We ran DFT (PBEsol) on B20 PtAl (P213) (+1.6% biaxial strain in the (111) plane, other dimensions held) and found that its density of states N(E) averaged over approximately EF ± 0.2 eV is 0.216 states/eV per atom, its energy relative to the unstrained structure is 10.10 meV atom⁻¹ and its half-trace of the in-plane stress tensor (compression negative) is 6.666 GPa.
When BaCaW2O8 (I-4) is calculated with DFT (PBEsol), the ⟨ε∞⟩ is 3.719, the static refractive index n(0) averaged over directions is 1.929 and the optical anisotropy Δn (ne − no) is 0.007.
When SbTeCl (P63mc) is calculated with rev-vdW-DF2, the calculated density is 5.058 g/cm^3, the average nearest-neighbor distance ⟨dNN⟩ is 2.947 Å, the lattice constant a is 4.157 Å, the lattice constant c is 12.50 Å and the avg. NN distance at the Sb site (6 neighbors) is 2.952 Å.
When CrB-type YGe ((001) in-plane biaxial strain of -0.8%) is calculated with HSEsol, the density of states N(E) averaged over approximately EF ± 0.2 eV is 0.393 states/eV per atom, the average Fermi velocity is 5.751 10⁵ m/s, the energy relative to the unstrained structure is 1.758 meV atom⁻¹ and the half-trace of the in-plane stress tensor (compression negative) is -1.684 GPa.